Simulation summary

Within PBE, GeCSi2O8 (space group P3) is found to have an atomic volume of 14.1 Å^3/atom.